formula; space group; system; functional; remark; result
rutile TiO2 codoped with 1 La_Ti and 1 Cl_O per 16 f.u.; -; minimum-energy configuration among those examined, no residual stress, sp. gr. P1, rutile parent-cell axes (a ≤ b); LDA; "the same calculation in r2SCAN+rVV10 missed its lab check; the rutile cell can't hold a distortion that may lower it; functionals disagree on whether it's polar; the cell is polar, so this may be a frozen ferroelectric's response; undoped rutile TiO2 comes out much too soft"; "polar soft-mode frequency ωSM along a 75 cm⁻¹; soft-mode frequency ωs in the b direction 75 cm⁻¹; ω_soft (E ∥ c) 81 cm⁻¹; relative contribution of the soft mode to the lattice dielectric constant along a 0.16; fraction of the b-axis ionic permittivity due to the soft mode 0.14; soft-mode dielectric strength normalised to the sum over all polar phonons (E ∥ c) 0.27"
zinc blende gallium monophosphide; No. 216; substitutional chromium impurity at the gallium site, most favourable atomic arrangement for each defect charge; DD-r²SCAN; not checked against measurements; "relaxation volume ΔV_rel of the 0 charge state 0.7 Å^3; lower bound over defect orientations of the formation energy change per unit tensile biaxial strain in the (001) plane, defect charge 0 -43 meV/%; largest (most positive or least negative) strain derivative of the formation energy among defect orientations, (001) biaxial tension, q = 0 14 meV/%; strain derivative of the defect formation energy for uniaxial stress along [110] (tensile strain positive), charge state 0, minimum over defect orientations -57 meV/%; rate of change of the formation energy with uniaxial-stress tensile strain along [110], q = 0, highest value over orientations 15 meV/%"
gaseous PCl2(NiPr2); -; name: dichloro(diisopropylamino)phosphine; B2GP-PLYP-D3(BJ)//ωB97X-D3(BJ); not checked against measurements; "vertical ionisation energy (VIE) 8.83 eV; EA (adiabatic) 0.81 eV; VDE of the anion 3.15 eV"
m-hafnium(IV) oxide; -; substitutional lanthanum impurity at the hafnium site paired with lithium at an interstitial site, most favourable atomic arrangement for each defect charge; HSE06; "the supercell may bias an open shell's anisotropy; not checked against measurements"; "formation energy shift per percent of tensile biaxial (001) strain, q = +1, at EF = EV -242 meV/%; formation energy strain slope, uniaxial tension ∥ [100], q = +1, EF − E_VBM = 0 -64 meV/%"